DFT results

Crystal	Symmetry	System	Method	Remark	Result
reaction of the OH⁻ anion with TaO(OH)₂–OTaO(OH)₂ (model compound for Ta₂O₅) that cleaves the Ta–O linkage in water	-	1 additional explicit water molecule(s), etchant 1 mol/L, hydrolysis pathway	PBE0-D3(BJ)/SMD//B3LYP-D4	this method missed its lab check; the metal has fewer neighbors than in many solids, so may react far more easily than its film; the metal may hold too few waters; with so few waters the barrier may be far off; ωB97M-V's barriers on metals are below measured ones; forms with a further bridge, which can be much lower, were left out	effective activation Gibbs energy at 25 °C (maximum rise above the lowest preceding minimum, reactants included) 39.4 kJ mol⁻¹; log10 of the reaction rate per bond in 1/s from the Eyring equation at 25 °C with 1 M etchant 5.9
Ge(100)-2×1 with the dangling bond of every dimer atom saturated by one H	-	etch step (*Ge)GeF3 → *GeF + GeF2(g) (GeF2 leaving; once the site has reacted with 2 HF), simulation box with 1.28 nm² in-plane area	transition-state theory on HSE06-D3(BJ)//r2SCAN+rVV10	r2SCAN+rVV10 missed its lab check on barriers; the products lie above the transition state	log10 of the first-order rate constant (s⁻¹) for crossing the reaction barrier at 25 °C -5.4; log10 of the first-order rate constant (s⁻¹) for crossing the reaction barrier at 250 °C 2.7; log10 of the first-order rate constant (s⁻¹) for crossing the reaction barrier at 600 °C 7.1
dissociation of adsorbed RhCl₃ into adsorbed RhCl₂ and Cl on NH-precovered Rh(111) (7.9 NH per nm²)	-	slab area 1.01 × 10⁻¹⁴ cm² per cell	optB88-vdW//rev-vdW-DF2	the same calculation in rev-vdW-DF2 missed its lab check on clean surfaces' barriers; the layer rearranges into a higher form than its reference, and a lower one may exist	transition-state energy relative to the adsorbed reactant 0.36 eV; transition-state level on the energy profile, with the gas-phase reactant as zero -3.49 eV
W(110) (clean)	-	band of the antisymmetric Mo-Cl stretch of Cl bonded to Mo and W (one mode per cell) at the reacting site after the step MoCl5 → MoCl4* + Cl*, computational cell 1.1 nm² in area	r2SCAN+rVV10	the product may have lower forms	average bond length for the stretching mode 2.439 Å; longitudinal interatomic force constant (Cartesian IFC) of the bond 6.1 eV/Å²
amorphous ternary oxide containing indium and zinc in a mole ratio of 1 to 2	-	O atom (bonded to 2 In and 2 Zn; 3.45 Å from the defect) at an O vacancy holding two H (charge +2; as one H on metal and a hydroxyl; the missing O was bonded to 1 In and 3 Zn; nearest metals Zn at 1.7 Å, In at 1.9 Å, Zn at 2.2 Å, Zn at 2.7 Å and In at 3.3 Å)	DFT (r2SCAN)	such values missed their lab check; a learned potential made the glass	nuclear quadrupole coupling constant C_Q of ¹⁷O -2.91 MHz; EFG asymmetry parameter η 0.44
InAs	F-43m	(111) surface, 21.2 Å slab, with a stepped cut in a cell of 8.64 × 8.64 Å at 60°	DFT (r2SCAN)	may depend on the slab's thickness	vacuum work function (the lower of its 2 distinct values) 4.41 eV; vacuum work function (the higher of its 2 distinct values) 4.72 eV
Ga-on-As substitution close to the Al₂O₃/In₀.₅Ga₀.₅As(110) heterointerface	-	0.7 Å into the In0.5Ga0.5As from interface 1, the upper (110) face of In0.5Ga0.5As against Al2O3, at a site bonded to 1 Al + 2 Ga + 1 In	HISS	one site in one model; shallow levels aren't counted; includes a wider rearrangement of the stack	stable charge state at the VBM of In₀.₅Ga₀.₅As 2 e; stable charge state for the Fermi level at the In₀.₅Ga₀.₅As conduction band minimum 0.00 e
rhombohedral LAO	R3̄c, rhombohedral	Si_Al-N_O associate, charge +4, C1 symmetry, local vibrational mode: the 5th highest of 5 found about its light atoms	DFT (r2SCAN)	its lab check passed, but had no case like this	isotopic shift Δν in the harmonic approximation (³⁰Si relative to ²⁸Si at the Si atom of the defect) -2.4 cm^-1; harmonic ¹⁴N → ¹⁵N isotope shift for the defect N atom -13.2 cm^-1
SiH₃SiH₂ on (CH₃)₃CN-precovered (2.4 nm⁻²) Si-terminated tetragonal MoSi₂(112)	-	slab area 1.65 × 10⁻¹⁴ cm² per cell	r2SCAN+rVV10//rev-vdW-DF2	the same calculation in rev-vdW-DF2 missed its lab check on clean surfaces	formation energy ΔE_f with respect to gaseous SiH₄ and H₂ -0.46 eV
the aqueous oxidation of the Si-Si bond of Si(OH)3-Si(OH)3 (a cluster model of silicon) by HO2⁻	-	3 further explicit waters, etchant at 1 mol/L, multistep oxidation	PBE0-D3(BJ)/SMD//B3LYP-D4	this method missed its lab check	effective activation Gibbs energy at 25 °C (maximum rise above the lowest preceding minimum, reactants included) 28.8 kJ mol⁻¹; log10 of the reaction rate per bond in 1/s from the Eyring equation at 25 °C with 1 M etchant 7.8
calcium- and silicon-codoped wurtzite AlN, with 16.7% and 16.7% of cation sites occupied, respectively	-	(0001) thin film, -1% epitaxial strain, one Al₃₂Ca₈Si₈N₄₈ SQS supercell, lowest unconstrained path found for ferroelectric switching of 48 f.u.	DFT (LDA)	not checked against measurements	switching barrier E_b 70.0 meV per formula unit
oxygen vacancy near the a-HfO₂/a-Al₂O₃ interface	-	5.0 Å into the amorphous Al2O3 from interface 1, total charge +2, reaction: H in the O vacancy + H on a nearby anion → the vacancy + H2	HISS + transition-state theory with a kT/h prefactor	one path at one site in one model; the vacancy has moved by the end; not checked against measurements	log10 k_−1 (k_−1 in s⁻¹, reverse step, ZPE-corrected) at 125 °C 9.4; log10 k_−1 (k_−1 in s⁻¹, reverse step, ZPE-corrected) at 400 °C 11.1
HfZrO₄ (HZO)	Pc, monoclinic	Nᵢ center, M_tot = 0 μ_B at q = +5, M_tot = 1 μ_B at q = +4, metastable state at q = +4	hybrid DFT (HSE06)	one charge is never the lowest (negative U); an unsure charge correction; one vibration describes it poorly; a lower structure may be missing; such values missed their lab check	Huang–Rhys factor in charge state +5, starting from the geometry of charge state +4 28; 1D effective phonon energy ħΩ, charge +5, +5/+4 CCD 57 meV; Huang–Rhys factor in charge state +4, starting from the geometry of charge state +5 110; 1D effective phonon energy ħΩ, charge +4, +5/+4 CCD 37 meV
ZnO(101̄0) (wurtzite), fluorinated, 11.9 F per square nanometre	-	O atom (bonded to H and C, and to Zn of the surface; donating an H bond to O) of intact adsorbed EtOH, adsorbed at a surface density of 0.75 × 10¹⁴ per cm²	PBEsol ΔSCF on r2SCAN+rVV10 geometries	not checked against measurements; the surface is metastable, as it has a lower form	ΔE_B(O 1s) relative to O bonded to H and C in gas-phase EtOH -0.11 eV
monoclinic hafnia	P2₁/c, monoclinic	Hᵢ-W_Hf associate, charge -1, spin 1, about C1 symmetry, nucleus: O with 2 Hf at 2.04 to 2.06 Å and 1 W at 2.18 Å, 2.18 Å from the atom with the most spin	hybrid DFT (HSE06)	the sign means little, as η is near 1	quadrupolar coupling constant χ of oxygen-17 1.73 MHz; EFG asymmetry parameter η 0.99
amorphous ternary oxide containing indium and gallium in a mole ratio of 1 to 5	-	O atom (bonded to 3 Ga at 1.86 to 2.32 Å), non-defective cell, melt-quench realization 5	r2SCAN with semicore states	such values missed their lab check; a learned potential made the glass; the sign means little, as η is near 1	nuclear quadrupole coupling constant C_Q of ¹⁷O 4.99 MHz